monoclinic GaAlN2O8 (No. 5) ((001) biaxial strain, ε = -0.8%) was studied in GGA-PBE, where its longest distance from Ga to its first shell of neighbours equals 1.928 Å and its strain normal to the (001) plane equals 0.586 %.
GaInPSb (Pmm2) (-2% biaxial strain in the (001) plane) was studied in GGA-PBE, where its longest distance from Ga to its first shell of neighbours equals 2.640 Å and its strain normal to the (001) plane equals 1.819 %.
monoclinic Ru3Ga4 (No. 12) ((100) biaxial strain, ε = -0.5%) was studied in GGA-PBEsol, where its longest distance from Ga to its first shell of neighbours equals 2.915 Å and its strain normal to the (100) plane equals 0.729 %.
Within GGA-PBEsol, monoclinic In3GaAl2Sb6 (No. 8) ((100) biaxial strain, ε = -0.8%) is found to have a longest distance from Ga to its first shell of neighbours of 2.692 Å and a strain normal to the (100) plane of 0.563 %.
Within DFT-LDA, monoclinic Zn2GaAl3O8 (No. 8) ((010) biaxial strain, ε = -4.5%) is found to have a longest distance from Ga to its first shell of neighbours of 1.926 Å and a strain normal to the (010) plane of 5.409 %.
Ga3V3N8 (Pm) (-1.5% uniaxial strain along [001]) was studied in GGA-PBEsol, where its longest distance from Ga to its first shell of neighbours equals 1.993 Å and its mean transverse strain equals 0.385 %.
Within GGA-PBE, beta-Ga2O3 (C2/m) (+2% biaxial strain in the (001) plane) is found to have a longest distance from Ga to its first shell of neighbours of 2.136 Å and a strain normal to the (001) plane of -1.075 %.
Ga2Al2AsP3 (Fmm2) was studied in GGA-PBE, where its longest distance from Ga to its first shell of neighbours equals 2.467 Å.
Within GGA-PBEsol, monoclinic GaAlO3 (No. 8) ((100) biaxial strain, ε = -1.5%) is found to have a longest distance from Ga to its first shell of neighbours of 2.059 Å and a strain normal to the (100) plane of 1.791 %.
GaAl3N4 (C2/m) (+2% biaxial strain in the (001) plane) was studied in GGA-PBEsol, where its longest distance from Ga to its first shell of neighbours equals 1.931 Å and its strain normal to the (001) plane equals -1.200 %.
Within GGA-PBEsol, orthorhombic InGa3As3Bi (No. 38) (under an applied pressure of 2 GPa) is found to have a longest distance from Ga to its first shell of neighbours of 2.667 Å and a change in volume of -3.198 %.
monoclinic YInGa2O6 (No. 8) (+2.4% uniaxial strain parallel to [100]) was studied in GGA-PBE, where its longest distance from Ga to its first shell of neighbours equals 2.179 Å and its mean transverse strain equals -0.659 %.
monoclinic Ga5AlAs6 (No. 8) ((001) biaxial strain, ε = -0.5%) was studied in r²SCAN, where its longest distance from Ga to its first shell of neighbours equals 2.458 Å and its strain normal to the (001) plane equals 0.342 %.
orthorhombic InGaSe2 (No. 23) ((001) biaxial strain, ε = +1.2%) was studied in r²SCAN, where its longest distance from Ga to its first shell of neighbours equals 3.471 Å and its strain normal to the (001) plane equals -0.901 %.
Mn6GaAl (Cmmm) was studied in GGA-PBEsol, where its longest distance from Ga to its first shell of neighbours equals 2.636 Å.
Within GGA-PBE, monoclinic CaGa4O7 (No. 15) (-2% uniaxial strain parallel to [001]) is found to have a longest distance from Ga to its first shell of neighbours of 1.910 Å and a mean transverse strain of 0.577 %.
Within DFT-LDA, monoclinic In2GaP3 (No. 8) ((001) biaxial strain, ε = -0.5%) is found to have a longest distance from Ga to its first shell of neighbours of 2.379 Å and a strain normal to the (001) plane of 0.288 %.
Within GGA-PBE, monoclinic InGaAlP3 (No. 8) ((100) biaxial strain, ε = -0.75%) is found to have a longest distance from Ga to its first shell of neighbours of 2.395 Å and a strain normal to the (100) plane of 0.455 %.
Within GGA-PBEsol, Ga5P2As3 (Imm2) (+1% uniaxial strain along [010]) is found to have a longest distance from Ga to its first shell of neighbours of 2.459 Å and a mean transverse strain of -0.235 %.
monoclinic Ga3Al3NP5 (No. 8) (+3% uniaxial strain parallel to [010]) was studied in GGA-PBE, where its longest distance from Ga to its first shell of neighbours equals 2.423 Å and its mean transverse strain equals -0.677 %.
Within GGA-PBE, orthorhombic InGaTe2 (No. 23) (+2.25% uniaxial strain parallel to [100]) is found to have a longest distance from Ga to its first shell of neighbours of 3.649 Å and a mean transverse strain of -0.565 %.
monoclinic InGa3O6 (No. 8) ((010) biaxial strain, ε = -2%) was studied in GGA-PBE, where its longest distance from Ga to its first shell of neighbours equals 2.139 Å and its strain normal to the (010) plane equals 1.309 %.
Within r²SCAN, monoclinic In3Ga2AlP6 (No. 8) (+1% uniaxial strain parallel to [100]) is found to have a longest distance from Ga to its first shell of neighbours of 2.435 Å and a mean transverse strain of -0.218 %.
monoclinic Ga4SbP3As2 (No. 8) ((001) biaxial strain, ε = -1%) was studied in GGA-PBEsol, where its longest distance from Ga to its first shell of neighbours equals 2.486 Å and its strain normal to the (001) plane equals 0.877 %.